We ran r²SCAN on r²SCAN+rVV10 geometries on a C atom (in C9H17HfN2O3; bonded to H, 2 C and Hf) of the adsorbed product of the step O-Hf(C5H5)(NMe2)2* + O3 → O-Hf(NMe2)2(C5H5O3)* (earlier: HfCp(NMe2)3 binds at O-H and loses NMe2 as HNMe2) on low-cristobalite SiO2 (101) facet terminated by single silanols at 4.9/nm² (surface coverage 0.61 nm⁻²) (remark: the product may have lower forms) and found that its ground-state QTAIM charge of C is -0.34 e, its Q_Bader of C (final state, incl. core-hole charge) is -1.17 e and its ΔN_Bader of the adsorbate (core-hole state minus ground state, overestimates charge transfer) is 0.11.
When Fe_Al in wurtzite aluminum nitride (growth conditions chosen to minimise the dopant's formation energy, chemical potentials of 0 eV (Fe) and -2.23 eV (Al) referenced to the elements) is calculated with r²SCAN with HSE06 band edges (remark: an unsure finite-size correction; not checked against measurements), the defect formation energy at the valence band maximum (q = -3) is 17.24 eV.
We ran PBE0-D3(BJ)//ωB97X-D3(BJ) on the process RuF(OH)(g) + e⁻ → Ru(OH)(g) + F⁺(g) + 2e⁻ (remark: not checked against measurements) and found that its thermochemical threshold at 0 K is 22.51 eV.
When vacancy-assisted Co migration in zirconium nitride (Fm-3m) (substitutional on the N site, paired with V_N) is calculated with optB86b-vdW on r²SCAN geometries (remark: not checked against measurements; activation energies built on it missed their lab check), the Em (3D) is 2.95 eV and the maximum saddle-point energy of the dopant-moving jumps, with the lowest dopant–vacancy pair as zero is 2.35 eV.
We ran RPBE//rev-vdW-DF2 on breakdown of Mo(CO)2 already adsorbed on molybdenum (111) into Mo(CO)* and CO* (remark: the saddle has no imaginary mode on a rigid slab) and found that its reaction barrier measured from the adsorbed reactant is 0.28 eV.
We ran LAK on r²SCAN geometries on an O atom (neighbours Zn at 1.88 Å (which has 3 O), In at 2.06 Å (4 O), In at 2.13 Å (6 O); 2.95 Å from the defect) at an O vacancy (charge +1; the missing O was bonded to 1 In, 1 Ga and 1 Zn; nearest metals Zn at 1.8 Å, In at 1.9 Å, Ga at 2.4 Å, Zn at 3.0 Å and In at 3.3 Å) in amorphous In-Ga-Zn oxide (In:Ga:Zn = 2:1:2) (remark: not checked against measurements; a learned potential made the glass; this form is never the stable one in HSE06) and found that its A_iso(¹⁷O) is -68.0 MHz, its smallest-magnitude principal value of the ¹⁷O hyperfine tensor is -50.0 MHz, its oxygen-17 principal hyperfine parameter A of intermediate magnitude is -51.0 MHz and its ¹⁷O hyperfine principal value (largest in magnitude) is -102 MHz.
When the reaction Zn(OAc)(g) → Zn(g) + OAc(g) is calculated with B2GP-PLYP-D3(BJ)//ωB97X-D3(BJ) (remark: not checked against measurements), the bond dissociation energy D_0 is 2.05 eV.
When the gas-phase conversion of IrF6 to IrClF5 via protonolysis by HCl with release of HF is calculated with ωB97M-V//ωB97X-D3(BJ), the Eckart tunneling correction factor for the highest transition state at 100 °C is 1, the Eckart tunneling correction factor for the highest transition state at 200 °C is 1, the Eckart tunneling correction factor for the highest transition state at 300 °C is 1 and the Eckart tunneling correction factor for the highest transition state at 400 °C is 1.